Q: What does r2SCAN+rVV10 with HSE06 band edges give for PbS(111)/Ca₂AsI(0001)?
A: The ΔE_v (PbS relative to Ca₂AsI) is 0.19 eV.

Q: What does r²SCAN give for HfRh3 on Si(001)?
A: The areal energy density of the interface is -1.15 J/m2.

Task: estimate the r2SCAN+rVV10 result for the WSi₂(001)/Mg₃P₂(110) interface.
Answer: minimum atom–atom distance between film and substrate 2.27 Å and interfacial dipole 0.59 eV

Task: estimate the HSE06 + spin-orbit coupling result for the junction between In₀.₂₅Ga₀.₇₅As₀.₇₅Sb₀.₂₅ and Mg₀.₅Zn₀.₅Se grown on InP(110) (remark: this method failed a lab check: barrier for electrons).
Answer: ΔE_c (Mg0.5Zn0.5Se relative to In0.25Ga0.75As0.75Sb0.25) 0.542 eV

Q: What does r2SCAN+rVV10 give for P4/nmm Ba2OTe(001) on P21 HfZrO4(001) [ferroelectric hafnia (100)]?
A: The W_sep is 0.78 J/m2, the minimum atom–atom distance between film and substrate is 2.82 Å and the interfacial dipole is -1.54 eV.

Q: What does r2SCAN+rVV10 give for R-3c CaCO3(10-11) on Pnma Li3PO4(100)?
A: The W_sep is 0.63 J/m2, the minimum atom–atom distance between film and substrate is 1.96 Å and the interfacial dipole is 0.07 eV.

Q: What does r2SCAN+rVV10 with HSE06 band edges give for RbLuS₂(10-14)/BeS(110)?
A: The ΔE_v (RbLuS₂ relative to BeS) is 1.05 eV and the ΔE_c (RbLuS₂ relative to BeS) is 0.21 eV.

Q: What does a dielectric-dependent hybrid + spin-orbit coupling give for the junction between β-Ga1.5Al0.5O3 and β-AlGaO3 grown on β-Ga1.5Al0.5O3(−201)?
A: The ΔE_c (β-AlGaO3 relative to β-Ga1.5Al0.5O3) is 0.506 eV, the calculated band gap E_g of β-Ga1.5Al0.5O3 is 5.554 eV and the calculated band gap E_g of β-AlGaO₃ is 6.225 eV.

Task: estimate the r²SCAN result for B₀.₇Al₀.₃O₁.₅/Si (remark: a learned potential made the glass; this method failed its lab check).
Answer: ρ (insulator) 1.957 g cm⁻³ and ion-clamped dielectric constant of the insulator 2.138

Task: estimate the r2SCAN+rVV10 with HSE06 band edges result for Y₂O₃(110)/K₃OI(110).
Answer: ΔE_v (Y₂O₃ relative to K₃OI) -0.89 eV and ΔE_c (Y₂O₃ relative to K₃OI) 2.43 eV

Q: What does r2SCAN with HSE06 band edges give for the PdCoO₂/AlN(000-1) contact (remark: this method failed its lab check)?
A: The electron barrier height is 5.30 eV and the hole barrier height is 0.31 eV.

Q: What does r²SCAN give for Pt_Mo at the MoSi₂(001)/Si(110) interface (1.59×10¹⁴ per cm²) (remark: the contact is strongly strained; a lone dopant may differ; an idealized interface; this method failed its lab check)?
A: The E_seg (relative to bulk MoSi₂) is -1.33 eV.

Q: What does r2SCAN+rVV10 with HSE06 band edges give for LaSeF(0001)/BaF₂(111)?
A: The ΔE_v (LaSeF relative to BaF₂) is 4.01 eV and the ΔE_c (LaSeF relative to BaF₂) is -2.37 eV.

Q: What does r²SCAN give for Sn_Si substitutional impurity at the TiSi(010)∥Si(110) interface (1.59×10¹⁴ per cm²) (remark: the contact is strongly strained; an idealized interface; this method failed its lab check)?
A: The site energy w.r.t. the main interface site (substitutional, bulk-like Si) is 0.73 eV, the substitutional impurity energy in the fifth atomic plane of silicon, referenced to the principal interfacial site is 0.70 eV, the relative energy (Si site in the 3rd Si atomic layer vs. main interface site) is 0.62 eV, the energy on the substitutional site in the first atomic layer of Si relative to the main interface site is 0.00 eV and the dopant energy on the Si sublattice deep inside TiSi, relative to the primary interface site is 2.30 eV.

Q: What does r²SCAN give for the NbRh/H-terminated diamond(111) contact?
A: The areal energy density of the interface is 1.13 J/m2.

Task: estimate the HSE06 result for Si₃Ge(112) [diamond structure (110)]/ZnGeAs₂(110) (remark: not checked against measurements).
Answer: ΔE_v (Si₃Ge relative to ZnGeAs₂) -0.05 eV and ΔE_c (Si₃Ge relative to ZnGeAs₂) -0.25 eV

Q: What does r2SCAN+rVV10 give for the Sc₂O₂S(0001)/Zn₂SnO₄(101) [spinel (111)] interface?
A: The W_sep is 1.29 J/m2, the minimum atom–atom distance between film and substrate is 1.84 Å and the interfacial dipole is 1.20 eV.

Task: estimate the r²SCAN result for the crystalline WN/HfSiO₄ interface, interfacial oxygen 4.5 nm⁻² (remark: a learned potential made the glass; this method failed its lab check).
Answer: Φ_m,eff 4.975 eV

Q: What does r²SCAN give for the Os/4H-SiC(000-1) contact?
A: The areal energy density of the interface is 2.01 J/m2.

Task: estimate the r2SCAN+rVV10 result for Ir(001) on ZrO2(100) (polar orthorhombic hafnia structure) (remark: this method failed a lab check: a work of adhesion's change between two substrates).
Answer: W_sep 2.02 J/m2, min(W_sep, 2γ_metal) 2.02 J/m2 and contact angle θ 116 deg

Q: What does r2SCAN+rVV10 give for Fm-3m LaS(100) on Fm-3m ScN(100) (remark: this method failed a lab check: work of separation)?
A: The W_sep is 0.84 J/m2.

Task: estimate the r2SCAN+rVV10 result for the TaTe₄(100)/hexagonal NbN(10-10) interface.
Answer: W_sep 0.40 J/m2, minimum atom–atom distance between film and substrate 3.29 Å and CPD -0.72 eV

Task: estimate the r2SCAN+rVV10 with HSE06 band edges result for As₂Te₃(100) with an In(101) overlayer (remark: this method failed a lab check: a barrier's change between two metals on one substrate).
Answer: electron barrier height 0.09 eV and hole barrier height 0.58 eV

Task: estimate the r2SCAN+rVV10 result for the HfTe₂(0001)/SrZnO₂(001) interface (remark: this method failed a lab check: work of separation).
Answer: W_sep 0.50 J/m2